compound  symmetry  system  method  remark  result  experiment
Fe$_{7}$Pt$_{8}$Ni  Cmmm, no. 65  (001) biaxial strain, ε = -1%  EAM (force field)  -  energy relative to the unstrained cell 2.278 meV/atom; mean in-plane stress, positive in tension -2.809 GPa  -
wurtzite-derived ZnSiN$_{2}$  -  +3% uniaxial deformation along [010]  PET-OMAD-S (machine-learned potential)  -  volume 10.4 Å³/atom  -
ordered InAs$_{0.625}$Sb$_{0.375}$  Pm, no. 6  +3% equibiaxial strain in (100), other strain components zero  PET-OMat-S (machine-learned potential)  -  energy relative to the unstrained cell 17.35 meV/atom; mean in-plane stress, positive in tension 2.668 GPa  -
TiPtPd$_{2}$Ge$_{2}$  P2/m, no. 10  -  DFT (PBE)  -  volume 15.7 Å³/atom  -
LiBGeO$_{4}$  I-4, no. 82  (001) biaxial strain, ε = -1.2%  r2SCAN+D3(BJ)  -  calculated smallest direct gap 5.951 eV  -
Mo2S3Te  P3m1  -1.5% uniaxial strain along [0001]  PBE+D3(BJ)  -  mean transverse strain 0.087 %  -
Al$_{2}$B$_{4}$N$_{5}$P  Cm, no. 8  at 1 GPa  rVV10  -  volume 12.1 Å³/atom  -
AlSb  F-43m  -0.5% uniaxial strain along [111]  PBE+D3  doubtful: the k-points may have missed a band edge, or a crossing of bands  mean electron mass 0.35 m_e  unstrained AlSb (zincblende, F-43m): electron mass = 0.29 m_e (conductivity)
ordered Sn$_{0.25}$Si$_{0.75}$  P3m1, no. 156  (0001) biaxial strain, ε = -0.8%  PET-OMAD-S (machine-learned potential)  -  volume 23.0 Å³/atom  -
ordered W$_{0.5}$Mo$_{0.5}$GeSi  Cm, no. 8  -  SevenNet-l3i5 (machine-learned potential)  -  lowest optical phonon at the zone centre (negative if imaginary) 70.60 cm⁻¹  -
GaAlNP  P3m1, no. 156  -  DFT (PBEsol)  doubtful  elastic constant C44 49.20 GPa; Poisson's ratio (Hill average) 0.286; Vickers hardness (empirical estimate) 8.254 GPa; longitudinal speed of sound in a polycrystal 6.922 km/s; transverse speed of sound in a polycrystal 3.787 km/s; elastic Debye temperature 505.0 K  -
AlNbC2  R-3m  -  MACE-MPA-0 (machine-learned potential)  -  volume 10.8 Å³/atom  -
LiCuFBr  R3m, no. 160  -  DFT (PBE)  -  energy of formation -1.41 eV/atom  -
wurtzite GaAs  P6$_{3}$mc, no. 186  -  PBE0  -  calculated band gap 1.34 eV  GaAs (F-43m): band gap = 1.42 eV (298 K, direct)
MoVTe$_{4}$  P-6m2, no. 187  (0001) biaxial strain, ε = +1.5%  DFT-LDA  -  density of states within about 0.2 eV of the Fermi level 0.401 states/eV per atom; spin polarisation near the Fermi level -27.88 %; largest spin moment on one atom 0.724 μB  -
spinel MgNi$_{2}$O$_{4}$  -  FM state  DFT (PBEsol)  -  energy of formation -1.39 eV/atom  -
alpha-TiNBr  -  (001) biaxial strain, ε = -0.75%  PET-OMAD-S+D3(BJ) (machine-learned potential)  -  lowest optical phonon at the zone centre (negative if imaginary) 68.53 cm⁻¹  -
BaSc$_{2}$Si$_{2}$O$_{8}$  P-3, no. 147  -  DFT (PBEsol)  -  hole mass (harmonic mean over directions) 5.673 m_e  -
La$_{2}$ScAlO$_{6}$  I4/m, no. 87  (100) biaxial strain, ε = +1.5%  PET-MAD-S 1.6 (machine-learned potential)  -  volume 12.2 Å³/atom  -
La$_{2}$CoTiO$_{6}$  Fm-3m, no. 225  -  SevenNet-l3i5 (machine-learned potential)  -  volume 12.3 Å³/atom  -
ordered NaTa$_{0.5}$Nb$_{0.5}$O$_{3}$  R3, no. 146  -  GW (G₀W₀@PBE)  -  calculated smallest direct gap 4.074 eV  -
MoSeTe  R3m, no. 160  -  PBE+D3(BJ)  -  bulk modulus 54 GPa  -
InAl$_{2}$As$_{2}$Sb  P3m1, no. 156  -  PET-OMat-S (machine-learned potential)  -  bulk modulus 54 GPa  -
CuI  P4/nmm  -1% uniaxial strain along [110]  LDA (VWN)  -  calculated band gap 1.29 eV  unstrained CuI (sphalerite, F-43m): band gap = 3.06 eV (298 K)